DFT results

PBEsol run on TaNb₂MoCo₈ (P3m1), at 10 gigapascals finished: calculated bandgap = 0.00 eV
rMS-RPBEl run on ZnSnO₂ (Imma) finished: calculated bandgap = 1.38 eV
r2SCAN run on NaBaCdBi (F4̄3m) finished: calculated bandgap = 0.55 eV
LAK run on Nb2MoIr (P4/mmm) finished: calculated bandgap = 0.00 eV